Crystal & Symmetry & System & Theory & Remark & Substitution energy [eV] \\
\hline
ordered MoSe1.5Te0.5 & Pm, No. 6 & In at the Mo position (next to 2 Mo, 5 Se and 1 Te), 1-in-8 replacement & PET-OMAD-S (machine-learned potential) & doubtful: it includes the strain energy of another functional's geometry & 2.3 \\